Computed values

GGA-PBEsol predicts that Rh self-diffusion along the Σ7 (321)[-111] symmetric tilt grain boundary in fcc Rh (remark: the same calculation in r2SCAN missed its lab check) has a Rh vacancy formation energy of 1.14 eV and a formation energy E_f of the Rh self-interstitial defect of 1.87 eV. RPBE predicts that Rh self-diffusion along the coincidence interface of Rh(111) with Ti-terminated TiN(111) (16:13 supercell match, relative rotation 13.9°, with the strain (-0.4% and -0.4%) applied to TiN) (remark: the same calculation in r2SCAN missed its lab check; an idealized interface) has a Rh vacancy formation energy of 1.31 eV and a formation energy E_f of the Rh self-interstitial defect of 4.26 eV.